First-principles data

According to HSE06+D3, NaSrAs (space group Pnma, No. 62) has a calculated minimum direct energy gap of 2.00 eV, a theoretical density of 4.06 g/cm³ and an E_hull (compound itself excluded from the hull) of 9 meV per atom.
According to hybrid DFT (HSE06), Na2PtS2 (space group Cmc2_1, No. 36) has a calculated minimum direct energy gap of 2.81 eV.